Computed values

With r2SCAN, we obtain for CoZr3S6 (space group R-3, rhombohedral) a field gradient Vzz (Co) of 1.70 ×10²¹ V/m², a field gradient's asymmetry (Co) of 0.00, a quadrupole coupling size (Co) of 17.3 MHz, a highest NQR line (Co) of 3.70 MHz, a field gradient Vzz (S) of 3.01 ×10²¹ V/m² and a field gradient's asymmetry (S) of 0.49.
Calculations on La2YAg2 (space group P21/m) with r2SCAN yield a field gradient Vzz (Y) of 5.42 ×10²¹ V/m² and a field gradient's asymmetry (Y) of 0.30.
With r2SCAN+rVV10, we obtain for Fr2KTaPo4 (space group I-42m, tetragonal) a field gradient Vzz (Ta) of -0.18 ×10²¹ V/m², a field gradient's asymmetry (Ta) of 0.00, a quadrupole coupling size (Ta) of 13.8 MHz, a highest NQR line (Ta) of 2.96 MHz, a field gradient Vzz (Po) of 8.77 ×10²¹ V/m² and a field gradient's asymmetry (Po) of 0.30.
Calculations on CaBiInCl6 (space group P-31c) with r2SCAN+rVV10 yield a field gradient Vzz (Ca) of 0.35 ×10²¹ V/m², a field gradient's asymmetry (Ca) of 0.00, a quadrupole coupling size (Ca) of 0.345 MHz, a highest NQR line (Ca) of 0.074 MHz, a field gradient Vzz (Bi) of 2.54 ×10²¹ V/m² and a field gradient's asymmetry (Bi) of 0.00.
Calculations on Sr(PF6)2 (space group P-4m2) with r2SCAN+rVV10 yield a field gradient Vzz (Sr) of -0.62 ×10²¹ V/m², a field gradient's asymmetry (Sr) of 0.00, a quadrupole coupling size (Sr) of 4.55 MHz, a highest NQR line (Sr) of 0.759 MHz, a field gradient Vzz (P) of 0.27 ×10²¹ V/m² and a field gradient's asymmetry (P) of 0.05.
Calculations on LiBa4AuO6 (space group Cmcm, orthorhombic) with r2SCAN yield a field gradient Vzz (Li) of -0.22 ×10²¹ V/m², a field gradient's asymmetry (Li) of 0.10, a quadrupole coupling size (Li) of 0.210 MHz and a highest NQR line (Li) of 0.105 MHz.
Calculations on Ni14CuGa (space group Amm2, orthorhombic) with r2SCAN yield a field gradient Vzz (Cu) of 2.81 ×10²¹ V/m², a field gradient's asymmetry (Cu) of 0.48, a quadrupole coupling size (Cu) of 15.0 MHz, a highest NQR line (Cu) of 7.77 MHz, a field gradient Vzz (Ga) of 1.58 ×10²¹ V/m² and a field gradient's asymmetry (Ga) of 0.46.
Calculations on Y4C2SeS (space group P-6m2, hexagonal) with r2SCAN yield a field gradient Vzz (C) of 0.37 ×10²¹ V/m², a field gradient's asymmetry (C) of 0.00, a field gradient Vzz (Se) of 5.64 ×10²¹ V/m², a field gradient's asymmetry (Se) of 0.00, a field gradient Vzz (S) of 1.34 ×10²¹ V/m² and a field gradient's asymmetry (S) of 0.00.
With r2SCAN, we obtain for La2Rh4Ga3Sn (space group P-4m2, tetragonal) a field gradient Vzz (La) of 1.72 ×10²¹ V/m², a field gradient's asymmetry (La) of 0.34, a quadrupole coupling size (La) of 8.56 MHz, a highest NQR line (La) of 1.81 MHz, a field gradient Vzz (Sn) of -7.00 ×10²¹ V/m² and a field gradient's asymmetry (Sn) of 0.00.
Calculations on potassium pentafluoroantimonate(III) (K2SbF5) (space group Cmcm, orthorhombic) with r2SCAN yield a field gradient Vzz (Sb) of -31.5 ×10²¹ V/m², a field gradient's asymmetry (Sb) of 0.08, a quadrupole coupling size (Sb) of 414 MHz and a highest NQR line (Sb) of 124 MHz.
Calculations on VWO4 (space group Pna21, orthorhombic) with r2SCAN+U yield a field gradient Vzz (V) of -6.04 ×10²¹ V/m², a field gradient's asymmetry (V) of 0.48, a quadrupole coupling size (V) of 7.59 MHz, a highest NQR line (V) of 1.59 MHz, a field gradient Vzz (W) of -10.6 ×10²¹ V/m² and a field gradient's asymmetry (W) of 0.87.
Calculations on BaCdBi2 (space group I4/mmm) with r2SCAN+rVV10 yield a field gradient Vzz (Ba) of 1.21 ×10²¹ V/m², a field gradient's asymmetry (Ba) of 0.00, a quadrupole coupling size (Ba) of 6.93 MHz, a highest NQR line (Ba) of 3.46 MHz, a field gradient Vzz (Cd) of -2.75 ×10²¹ V/m² and a field gradient's asymmetry (Cd) of 0.00.
Calculations on SnBi (space group Fmmm, orthorhombic) with r2SCAN+rVV10 yield a field gradient Vzz (Sn) of 6.26 ×10²¹ V/m², a field gradient's asymmetry (Sn) of 0.69, a field gradient Vzz (Bi) of -4.93 ×10²¹ V/m², a field gradient's asymmetry (Bi) of 0.05, a quadrupole coupling size (Bi) of 50.3 MHz and a highest NQR line (Bi) of 8.38 MHz.
With r2SCAN+U, we obtain for Ag2NiF8 (space group P21/c, monoclinic) a field gradient Vzz (Ag) of -23.4 ×10²¹ V/m², a field gradient's asymmetry (Ag) of 0.08, a field gradient Vzz (Ni) of -3.10 ×10²¹ V/m², a field gradient's asymmetry (Ni) of 0.23, a quadrupole coupling size (Ni) of 12.1 MHz and a highest NQR line (Ni) of 6.13 MHz.
Calculations on YAu2 (space group I4/mmm, tetragonal) with r2SCAN yield a field gradient Vzz (Y) of -0.55 ×10²¹ V/m² and a field gradient's asymmetry (Y) of 0.00.
Calculations on Ca5MgSe6 (space group C2/m, monoclinic) with r2SCAN+rVV10 yield a field gradient Vzz (Mg) of -0.081 ×10²¹ V/m², a field gradient's asymmetry (Mg) of 0.20, a quadrupole coupling size (Mg) of 0.388 MHz and a highest NQR line (Mg) of 0.116 MHz.
Calculations on BiPaS4 (space group P2/m) with r2SCAN+rVV10 yield a field gradient Vzz (Bi) of 9.87 ×10²¹ V/m², a field gradient's asymmetry (Bi) of 0.03, a quadrupole coupling size (Bi) of 101 MHz, a highest NQR line (Bi) of 16.8 MHz, a field gradient Vzz (Pa) of 25.6 ×10²¹ V/m² and a field gradient's asymmetry (Pa) of 0.11.
Calculations on Tl2(C2H2O4)(C2O4) (space group P21/c) with r2SCAN+rVV10 yield a field gradient Vzz (Tl) of -6.87 ×10²¹ V/m², a field gradient's asymmetry (Tl) of 0.88, a field gradient Vzz (H) of 2.00 ×10²¹ V/m², a field gradient's asymmetry (H) of 0.10, a quadrupole coupling size (H) of 0.138 MHz and a highest NQR line (H) of 0.107 MHz.
Calculations on LaY2Mg2 (space group Cmcm, orthorhombic) with r2SCAN yield a field gradient Vzz (La) of 4.19 ×10²¹ V/m², a field gradient's asymmetry (La) of 0.08, a quadrupole coupling size (La) of 20.9 MHz and a highest NQR line (La) of 4.47 MHz.
With r2SCAN, we obtain for Y2RuPd (space group P4/mmm) a field gradient Vzz (Y) of 1.41 ×10²¹ V/m², a field gradient's asymmetry (Y) of 0.00, a field gradient Vzz (Ru) of 4.17 ×10²¹ V/m², a field gradient's asymmetry (Ru) of 0.00, a quadrupole coupling size (Ru) of 46.4 MHz and a highest NQR line (Ru) of 13.9 MHz.
With r2SCAN, we obtain for NiCuGa2 (space group Pnma, orthorhombic) a field gradient Vzz (Ni) of 2.47 ×10²¹ V/m², a field gradient's asymmetry (Ni) of 0.64, a quadrupole coupling size (Ni) of 9.66 MHz, a highest NQR line (Ni) of 5.15 MHz, a field gradient Vzz (Cu) of -2.15 ×10²¹ V/m² and a field gradient's asymmetry (Cu) of 0.78.
With r2SCAN, we obtain for Zr7Ru3 (space group P63mc) a field gradient Vzz (Ru) of 13.2 ×10²¹ V/m², a field gradient's asymmetry (Ru) of 0.80, a quadrupole coupling size (Ru) of 147 MHz and a highest NQR line (Ru) of 40.2 MHz.
With r2SCAN, we obtain for Pd2PtSn4 (space group C2/m) a field gradient Vzz (Pd) of -4.54 ×10²¹ V/m², a field gradient's asymmetry (Pd) of 0.78, a quadrupole coupling size (Pd) of 72.5 MHz and a highest NQR line (Pd) of 19.9 MHz.
With r2SCAN, we obtain for Nb4GeB2As (space group P-6m2) a field gradient Vzz (Ge) of -14.6 ×10²¹ V/m², a field gradient's asymmetry (Ge) of 0.00, a quadrupole coupling size (Ge) of 69.2 MHz, a highest NQR line (Ge) of 11.5 MHz, a field gradient Vzz (B) of -0.07 ×10²¹ V/m² and a field gradient's asymmetry (B) of 0.00.